First-principles data

We ran r2SCAN on LuMgSn2 (P4/nmm, tetragonal) and found that its D(E) averaged from about 0.2 eV below to about 0.2 eV above E_F is 0.474 states/eV per atom.

We ran HSE06 on FePd3Pt5 (Imm2) (spins alternating (001) planes) (remark: doubtful) and found that its energy difference E − E(FM start) is 217.8 meV per Fe atom.

We ran PBEsol on Pt3Ni (P4/mmm, tetragonal) (+0.8% uniaxial strain along [001]) and found that its net spin moment is 0.39 μB per atom.

When Be2Zn3Se2Te3 (R3m, rhombohedral) is calculated with r2SCAN, the calculated density is 5.234 g/cm^3, the mean NN distance is 2.457 Å, the lattice parameter a is 4.074 Å, the lattice parameter c is 49.99 Å and the ⟨d⟩ from the Zn site to its 4 NNs is 2.532 Å.